orthorhombic BaNiS2 in Cmcm, No. 63; r2SCAN + spin-orbit coupling; spin splitting of the valence band: 0.00 meV; α (VB spin splitting): 0.00 eV Å; spin splitting of the conduction band: 0.00 meV; CB spin-splitting coefficient α: 0.00 eV Å
orthorhombic KNd(CO3)2 in Pmn21, No. 31; r2SCAN meta-GGA; mean K Bader volume: 20.2 Å³; mean Nd Bader volume: 15.9 Å³; mean C Bader volume: 3.2 Å³; mean O Bader volume: 15.5 Å³
monoclinic Fe4B3 in C2/c, No. 15; r2SCAN meta-GGA; shear modulus: 145 GPa; elastic modulus (E): 354 GPa; Poisson's ratio σ: 0.22; mass per unit volume: 7.02 g/cm3; bulk modulus of elasticity: 209 GPa; AU: 0.16
PdTl2 in I4/mcm; r2SCAN meta-GGA; C11: 81.6 GPa; C12: 62.8 GPa; C13: 53.0 GPa; C33: 89.0 GPa; C44: 17.5 GPa; C66: 25.9 GPa
Sr2Pt6BAs in I4mm; r2SCAN meta-GGA; mean Sr Bader volume: 16.1 Å³; mean Pt Bader volume: 21.3 Å³; mean B Bader volume: 7.4 Å³; mean As Bader volume: 14.8 Å³
C2H9N4O4PS in P-1; r2SCAN+rVV10; calculated lowest direct bandgap: 3.77 eV
Cs3KCdCl6 in R-3c; r2SCAN+rVV10 shifted to the HSE06 gap; direct absorption onset at α = 1 μm⁻¹: 5.79 eV; calculated energy difference ΔE (absorption onset minus band gap): 0.19 eV; direct absorption onset at α = 10 μm⁻¹: 6.25 eV; direct-transition absorption coefficient α(589 nm): 0.00 per μm; photovoltaic efficiency limit of a 0.5 μm film from direct optical transitions: 0.0 %
Fr5HF4 in I4/m; HSE06 hybrid DFT; calculated Eg: 3.87 eV
C10H8Cl2N2S2Sn in C2/c; r2SCAN+rVV10; hole effective mass along the b axis: 1.6 m0; m* of holes at 9° from the a-axis: 2.3 m0; mh at 9° to the (001) plane normal: 14 m0
triclinic C11H14ClN3O2S in P-1, No. 2; r2SCAN+rVV10; formation energy from the elements: -0.26 eV per atom
orthorhombic Cs2CuAs in Cmcm, No. 63; r2SCAN+rVV10 shifted to the HSE06 gap; index of refraction along a at a wavelength of 589 nm: 2.66; refractive index n along [010] at λ = 589 nm: 3.22; RI at 589 nm (along c): 3.39
monoclinic KV2Br8 in C2/m, No. 12; r2SCAN+U+rVV10; plasma energy: 0.46 eV; RMS Fermi velocity: 0.76 ×10⁵ m/s; electrical resistivity times electron MFP: 197 ×10⁻¹⁶ Ω m²; minimum unscreened plasma frequency: 0.41 eV; max. plasma freq.: 0.52 eV; electrical resistivity times electron mean free path (ρ·λ) for transport along the best axis: 150 ×10⁻¹⁶ Ω m²
Na2SO4-III; r2SCAN meta-GGA; electron effective mass along b: 0.53 m0; electron m* (∥ c): 0.53 m0; effective mass of electrons along the crystallographic a axis: 0.54 m0
tetragonal Ca2MnPt4Si3 in P-4m2, No. 115; r2SCAN meta-GGA; largest sphere-integrated spin magnetic moment: 3.81 μ_B
Ba2GaAl4Ge3 in P-4m2; r2SCAN meta-GGA; modulus of the gallium nuclear quadrupole coupling e²Qq/h: 28.0 MHz; frequency of the uppermost Ga NQR line: 14.0 MHz
cubic K4CaU3S12 in Im-3m, No. 229; HSE06 hybrid DFT; calculated band gap in the presence of spin-orbit coupling: 0.82 eV